Simulation summary

1. LaNiBi (F-43m), neutral Ni interstitial, 24-atom cell: r2SCAN max. displacement of host atoms 0.077 Å
2. In2Sb2SeTe5 (Cm), neutral In interstitial, 30-atom cell: r²SCAN+D3(BJ) max. displacement of host atoms 0.362 Å
3. AlGa7As2Sb6 (Cm, monoclinic), neutral O interstitial (O_i), 32-atom supercell: r2SCAN max. displacement of host atoms 0.392 Å
4. ordered Ge3.5Si1.5C2 (Cm, monoclinic), neutral Ge interstitial (Ge_i), 42-atom supercell: r2SCAN max. displacement of host atoms 2.033 Å
5. YNbO4 (P2/c), neutral Nb interstitial, 24-atom cell: HSE06 max. displacement of host atoms 0.263 Å
6. Al3NiRu2U3 (P31m, trigonal), neutral H interstitial (H_i), 27-atom supercell: PBEsol max. displacement of host atoms 0.094 Å
7. RhLiKF6 (P312, trigonal), neutral F interstitial (F_i), 27-atom supercell: r2SCAN max. displacement of host atoms 1.347 Å
8. Y2SSe2 (Cmcm, orthorhombic), neutral He interstitial (He_i), 30-atom supercell: r2SCAN max. displacement of host atoms 0.075 Å
9. GaCaSrSi (Amm2, orthorhombic), neutral antisite Si on the Ga sublattice (Si_Ga), 28-atom supercell: r2SCAN max. displacement of host atoms 0.050 Å
10. Ga4In4Mg (I4/mmm, tetragonal), neutral H interstitial (H_i), 27-atom supercell: r2SCAN max. displacement of host atoms 0.147 Å
11. Ga4Se3S (Pmn21), neutral H interstitial, 32-atom cell: r²SCAN+D3(BJ) max. displacement of host atoms 0.519 Å
12. WCr2PtN (P4/mmm), neutral Pt vacancy, 40-atom cell: PBEsol (remark: doubtful: a reported test of magnetic order or of stability may not show what is said of it) max. displacement of host atoms 0.666 Å
13. ZnRu2La2 (C2/m, monoclinic), neutral Zn interstitial (Zn_i), 30-atom supercell: r2SCAN max. displacement of host atoms 1.132 Å
14. NiB (C2/c, monoclinic), neutral H interstitial (H_i), 32-atom supercell: r2SCAN max. displacement of host atoms 0.059 Å
15. Sr3GeO5 (P-43m), neutral O interstitial, 36-atom cell: HSE06 max. displacement of host atoms 0.138 Å
16. Ga3S4 (I41/amd, tetragonal), neutral H interstitial (H_i), 28-atom supercell: PBEsol max. displacement of host atoms 0.434 Å
17. SrCa2PbTe4 (P2/m), neutral Sr interstitial, 32-atom cell: r2SCAN max. displacement of host atoms 3.340 Å
18. V3TiO6 (R3m, rhombohedral), neutral C interstitial (C_i), 30-atom supercell: r2SCAN max. displacement of host atoms 0.782 Å
19. V2Nb2CN3 (P3m1, trigonal), neutral N interstitial (N_i), 32-atom supercell: r2SCAN max. displacement of host atoms 0.631 Å
20. Ga3Mg (Pm-3m, cubic), neutral Ga interstitial (Ga_i), 32-atom supercell: r2SCAN max. displacement of host atoms 0.478 Å
21. Zr6Ba2O13 (C2/m, monoclinic), neutral Li interstitial (Li_i), 42-atom supercell: r2SCAN max. displacement of host atoms 0.189 Å
22. Al4Au8Y (C2/m, monoclinic), neutral H interstitial (H_i), 26-atom supercell: r2SCAN max. displacement of host atoms 0.372 Å
23. In3NiPt2La3 (P31m, trigonal), neutral In interstitial (In_i), 27-atom supercell: r2SCAN max. displacement of host atoms 1.131 Å
24. Cu4Pd (C2/m, monoclinic), neutral B interstitial (B_i), 30-atom supercell: r2SCAN max. displacement of host atoms 0.131 Å